r2SCAN predicts that an O atom (neighbours Ga at 1.87 Å (which has 4 O), Ga at 1.88 Å (2 O), Zn at 1.93 Å (4 O); 2.73 Å from the defect) at an O vacancy holding one H (charge -1; as H on metal; the missing O was bonded to 2 Ga and 2 Zn; nearest metals Ga at 1.1 Å, Ga at 1.7 Å, Zn at 2.3 Å, Zn at 2.4 Å and Zn at 3.5 Å) in amorphous GaZnO_x (Ga/Zn = 1/1) (remark: such values missed their lab check; a learned potential made the glass; metals trap two of the electrons) has a ¹⁷O NMR quadrupolar coupling parameter C_Q of 5.79 MHz and a quadrupole asymmetry parameter η of 0.58.